Computed values

At the HSE06 level, CsLaCdTe3 in Cmcm, #63 shows a ΔEf of -1.35 eV atom⁻¹.

At the RPA@r²SCAN level, V5Cr3 in P4/mmm, #123 shows a ΔEf of -0.05 eV atom⁻¹.